First-principles data

crystal & system & theory & remark & ε$_{∞}$ perpendicular to c & ε$_{∞}$,∥ \\
\hline
Ti/C co-substituted wurtzite Al$_{0.67}$Sc$_{0.33}$N (4.17% of cation sites Ti, 4.17% of anion sites C) & stress-free, one quasi-random Al30Sc16Ti2C2N46 cell & HSE & the same calculation in r2SCAN+rVV10 missed its lab check & 5.00 & 5.23 \\
wurtzite AlN alloyed with Zn and Zr at 16.7% and 16.7% of the cation sites, respectively & (0001) film at +2% biaxial strain, one quasi-random Al32Zn8Zr8N48 cell & r²SCAN & the same calculation in r2SCAN+rVV10 missed its lab check & 5.24 & 5.43 \\
wurtzite ZnO with Na on 4.17% of the cation sites and Sc on 4.17% of the cation sites & stress-free, one quasi-random Zn44Na2Sc2O48 cell & LDA & the same calculation in r2SCAN+rVV10 missed its lab check & 4.74 & 4.82 \\
wurtzite GaN doped with 33.3% La on the cation sites & (0001) film at -2% biaxial strain, one quasi-random Ga32La16N48 cell & GGA-PBEsol & the same calculation in r2SCAN+rVV10 missed its lab check & 7.61 & 7.72 \\
Zr-substituted wurtzite AlN (cation-site fraction 6.25%) with compensating cation vacancies (cation-site fraction 2.08%) & (0001) film at +1% biaxial strain, one quasi-random Al44Zr3N48 cell & r²SCAN & the same calculation in r2SCAN+rVV10 missed its lab check & 4.46 & 4.66 \\
wurtzite GaN with Li on 12.5% of the cation sites and Zr on 25% of the cation sites & stress-free, one quasi-random Ga30Zr12Li6N48 cell & HSE & the same calculation in r2SCAN+rVV10 missed its lab check & 5.58 & 5.80 \\
wurtzite GaN alloyed with Mg and Zr at 8.33% and 8.33% of the cation sites, respectively & (0001) film at +2% biaxial strain, one quasi-random Ga40Mg4Zr4N48 cell & r²SCAN & the same calculation in r2SCAN+rVV10 missed its lab check & 5.72 & 5.80 \\
wurtzite AlN alloyed with Mg and Hf at 8.33% and 8.33% of the cation sites, respectively & (0001) film at -1% biaxial strain, one quasi-random Al40Mg4Hf4N48 cell & r²SCAN+rVV10 & this method missed its lab check & 4.47 & 4.73 \\
wurtzite AlN alloyed with Mg and Mo at 37.5% and 12.5% of the cation sites, respectively & stress-free, one quasi-random Al24Mg18Mo6N48 cell & HSE & the same calculation in r2SCAN+rVV10 missed its lab check; an electronic state is unsure & 5.31 & 5.73 \\
B4 AlN with 2.08% cation deficiency and 2.08% nitrogen deficiency in the form of charge-compensating vacancies & stress-free, Al47N47 cell & HSE & the same calculation in r2SCAN+rVV10 missed its lab check & 4.14 & 4.29 \\
wurtzite ZnO doped with 41.7% Ca on the cation sites & stress-free, one quasi-random Zn28Ca20O48 cell & HSE & the same calculation in r2SCAN+rVV10 missed its lab check & 3.39 & 3.39 \\
wurtzite GaN doped with 33.3% Y on the cation sites & stress-free, one quasi-random Ga32Y16N48 cell & r²SCAN+rVV10 & this method missed its lab check & 6.02 & 6.05 \\
wurtzite Al$_{0.75}$Sc$_{0.25}$N:O with 6.25% anion-site substitution and 2.08% of cation sites vacant for charge compensation & stress-free, one quasi-random Al35Sc12N45O3 cell & r²SCAN+rVV10 & this method missed its lab check & 4.66 & 4.82 \\
wurtzite Al$_{0.67}$Sc$_{0.33}$N doped with 8.33% Gd on the cation sites & stress-free, one quasi-random Al28Sc16Gd4N48 cell & HSE & the same calculation in r2SCAN+rVV10 missed its lab check & 4.99 & 5.16 \\
wurtzite ZnO alloyed with Li and Al at 4.17% and 4.17% of the cation sites, respectively & stress-free, one quasi-random Zn44Li2Al2O48 cell & HSE & the same calculation in r2SCAN+rVV10 missed its lab check & 3.62 & 3.67 \\
wurtzite AlN alloyed with Ca and Zr at 12.5% and 12.5% of the cation sites, respectively & stress-free, one quasi-random Al36Ca6Zr6N48 cell & GGA-PBEsol & the same calculation in r2SCAN+rVV10 missed its lab check & 5.36 & 5.63 \\